Calculated properties

According to rev-vdW-DF2, the reaction NiCp(NO)* → Ni(cyclo[CCHCHCHCH])(NO)* + H* on Ni-terminated δ-Ni2Si(100) (axes b < a < c) precovered with 15.3 Si per nm² (1.05 nm² cell) (remark: a lower path, on which other bonds change too, may exist) has a C-H distance in the transition state (breaking bond) of 1.60 Å, a magnitude of the transition state's imaginary frequency (rigid slab) of 1124 cm-1, a net Bader charge on the adsorbate in the transition state of -2.76 e and a zero-point correction to the forward barrier of -0.20 eV.
According to harmonic transition-state theory on r2SCAN+rVV10//rev-vdW-DF2, the reaction MoH2(EtCp)2* + H* → MoH2(EtCp)* + EtCpH* on Mo(110) (EtCpH: 1-ethylcyclopentadiene) (remark: the same calculation in rev-vdW-DF2 missed its lab check on barriers; an adsorbate's ring lies on the surface, and has nearly left its metal; a much lower path may exist; only an estimate, as no saddle converged) has a log10 of the forward rate constant in s⁻¹ (200 °C, per site at unit coverages) of -14.4, a log10 of the forward rate constant in s⁻¹ (300 °C, per site at unit coverages) of -9.5 and a log10 of the forward rate constant in s⁻¹ (400 °C, per site at unit coverages) of -6.1.
According to r2SCAN-D4//ωB97X-D3(BJ), the metathesis reaction HfH₃F + BH₃ → HfH₄ + BH₂F in the gas phase (remark: not checked against measurements) has a reaction enthalpy at 298 K of 108.7 kJ/mol.
According to LAK on r2SCAN geometries, a Ga atom (bonded to 4 O at 1.77 to 1.88 Å) in amorphous indium gallium oxide with an atomic In:Ga ratio of 1:1 (defect-free, quenched sample 8) (remark: such values missed their lab check; a learned potential made the glass; the sign means little, as η is near 1) has a quadrupole coupling C_Q of ⁷¹Ga of 17.2 MHz.
According to r2SCAN+rVV10, a W atom (bonded to 6 F, and to Ge of the surface) of intact adsorbed WF6 on unpassivated germanium (100) in the p(2×2) tilted-dimer structure (coverage 0.78 per nm²) (remark: partly dissociated, with a bond stretched by over 18%) has a shortest bond length W-F of 1.85 Å, a longest bond length W-F of 2.24 Å, a bond length W-Ge (to the surface) of 2.71 Å and a height above the adsorbate-free surface's top heavy atom of 2.2 Å.
At the LAK with a full core hole on r2SCAN geometries level, an O atom (neighbours Ga at 1.82 Å (which has 4 O), Zn at 1.89 Å (3 O), Ga at 1.89 Å (4 O); 2.89 Å from the defect) at an O vacancy (charge +2; the missing O was bonded to 2 Ga and 2 Zn; nearest metals Ga at 1.9 Å, Zn at 2.2 Å, Zn at 2.3 Å, Ga at 3.3 Å and Zn at 3.6 Å) in amorphous gallium zinc oxide with an atomic Ga:Zn ratio of 1:1 (1 eV broadening, energy scale calibrated to ZnO's measured peak) (remark: such values missed their lab check; a learned potential made the glass; includes a lasting rearrangement of the glass) shows an onset of the O K-edge absorption (where the cross-section reaches 0.25 Mb) of 532.29 eV, a centroid of the O K-edge absorption (over 528 to 548 eV) of 538.76 eV, a peak energy of the O K-edge absorption (1st of 3 peaks) of 533.3 eV, a peak energy of the O K-edge absorption (2nd of 3 peaks) of 535.2 eV and a peak energy of the O K-edge absorption (3rd of 3 peaks) of 536.9 eV.
At the TASK level, V_O with 2 N substituting for 2 adjacent O, near the amorphous SiO₂/amorphous InGaZnO₄ interface (0.7 Å into the amorphous InGaZnO4 from interface 2) (remark: one site in one model; shallow levels aren't counted; its depth differs with its charge) shows a stable charge with the Fermi level at the VBM of amorphous InGaZnO4 of 2 e and a stable charge with the Fermi level at the CBM of amorphous InGaZnO4 of -2 e.
At the r2SCAN level, manganese at an interstitial site in PZT 50/50 (Pb₂ZrTiO₆) (space group No. 160) (remark: this charge state isn't settled) shows a distance from the Mn atom to its nearest neighbour, O (charge +7) of 1.85 Å, a distance from the Mn atom to its nearest neighbour, O (charge +4) of 1.85 Å, a distance from the Mn atom to its nearest neighbour, O (charge +3) of 1.88 Å, a distance from the Mn atom to its nearest neighbour, O (charge +2) of 1.90 Å, a distance from the Mn atom to its nearest neighbour, O (charge +1) of 1.94 Å and a distance from the Mn atom to its nearest neighbour, O (charge 0) of 1.96 Å.